Simulation summary

rev-vdW-DF2 predicts that adsorbed AlHCl2 on Ir(111) (remark: this method missed its lab check on binding energies; a bond is so stretched that an adsorbate may be little more than its pieces) has a harmonic free energy of adsorption at 10 Pa (200 °C) of -1.78 eV, a harmonic free energy of adsorption at 10 Pa (300 °C) of -1.52 eV and a harmonic free energy of adsorption at 10 Pa (400 °C) of -1.27 eV.
RPBE//rev-vdW-DF2 gives adsorbed MoO2I2 on Mo(321) (remark: the same calculation in rev-vdW-DF2 missed its lab check on binding energies) a harmonic free energy of adsorption at 10 Pa (200 °C) of -3.37 eV, a harmonic free energy of adsorption at 10 Pa (300 °C) of -3.08 eV and a harmonic free energy of adsorption at 10 Pa (400 °C) of -2.80 eV.
RPBE//rev-vdW-DF2 gives CH3CHCH2 adsorbed on Si-terminated hexagonal MoSi2(10-11) (remark: the same calculation in rev-vdW-DF2 missed its lab check on binding energies) a harmonic free energy of adsorption at 10 Pa (200 °C) of 0.66 eV, a harmonic free energy of adsorption at 10 Pa (300 °C) of 0.94 eV and a harmonic free energy of adsorption at 10 Pa (400 °C) of 1.21 eV.
rev-vdW-DF2 gives the CH(CH3)CH2CH2CH2CH2 ring adsorbed on Ru(0001) (remark: this method missed its lab check on binding energies) a harmonic free energy of adsorption at 10 Pa (200 °C) of 0.43 eV, a harmonic free energy of adsorption at 10 Pa (300 °C) of 0.68 eV and a harmonic free energy of adsorption at 10 Pa (400 °C) of 0.94 eV.
optB88-vdW//rev-vdW-DF2 predicts that SiBr2Cl2 adsorbed on Si/Ti-terminated C54-TiSi2(131) (axes a < b < c) (remark: the same calculation in rev-vdW-DF2 missed its lab check on binding energies; some starts fell apart, so it may be short-lived) has a harmonic free energy of adsorption at 10 Pa (200 °C) of 0.30 eV, a harmonic free energy of adsorption at 10 Pa (300 °C) of 0.56 eV and a harmonic free energy of adsorption at 10 Pa (400 °C) of 0.81 eV.
r2SCAN+rVV10//rev-vdW-DF2 predicts that Ni/Si-terminated NiSi(111) with adsorbed SiClF3 (remark: the same calculation in rev-vdW-DF2 missed its lab check on binding energies) has a harmonic free energy of adsorption at 10 Pa (200 °C) of 0.84 eV, a harmonic free energy of adsorption at 10 Pa (300 °C) of 1.07 eV and a harmonic free energy of adsorption at 10 Pa (400 °C) of 1.29 eV.
RPBE//rev-vdW-DF2 gives CO adsorbed on W(110) (remark: the same calculation in rev-vdW-DF2 missed its lab check on binding energies) a harmonic free energy of adsorption at 10 Pa (200 °C) of -0.34 eV, a harmonic free energy of adsorption at 10 Pa (300 °C) of -0.10 eV and a harmonic free energy of adsorption at 10 Pa (400 °C) of 0.13 eV.
r2SCAN+rVV10//rev-vdW-DF2 predicts that adsorbed AlCl3 on Rh(211) (remark: the same calculation in rev-vdW-DF2 missed its lab check on binding energies; some starts fell apart, so it may be short-lived; the slab's lower magnetic state isn't used) has a harmonic free energy of adsorption at 10 Pa (200 °C) of -2.28 eV, a harmonic free energy of adsorption at 10 Pa (300 °C) of -2.03 eV and a harmonic free energy of adsorption at 10 Pa (400 °C) of -1.78 eV.
r2SCAN+rVV10//rev-vdW-DF2 predicts that SiHI3 adsorbed on Si-terminated CoSi2(111) (remark: the same calculation in rev-vdW-DF2 missed its lab check on binding energies) has a harmonic free energy of adsorption at 10 Pa (200 °C) of 0.69 eV, a harmonic free energy of adsorption at 10 Pa (300 °C) of 0.96 eV and a harmonic free energy of adsorption at 10 Pa (400 °C) of 1.22 eV.
rev-vdW-DF2 predicts that Co(acac)2 adsorbed on Al/Co-terminated CoAl(110) (acac: acetylacetonate) (remark: this method missed its lab check on binding energies) has a harmonic free energy of adsorption at 10 Pa (200 °C) of -1.01 eV, a harmonic free energy of adsorption at 10 Pa (300 °C) of -0.64 eV and a harmonic free energy of adsorption at 10 Pa (400 °C) of -0.27 eV.